DFT results

formula; symmetry; theory; remark; result
ordered CsIn0.5Al0.5Br2Cl; I4/mmm, No. 139; PBEsol; doubtful: the cell and its end members may not have kept one structure; mixing enthalpy with respect to Fm-3m Cs2InAlBr6 and Fm-3m Cs2InAlCl6 1.656 meV atom⁻¹
Cs2InAlBrCl5; I4mm; PBE; -; "mixing enthalpy with respect to Fm-3m Cs2InAlBr6 and Fm-3m Cs2InAlCl6 0.374 meV atom⁻¹; ω_max(Γ) of the simulation cell 319.5 cm⁻¹"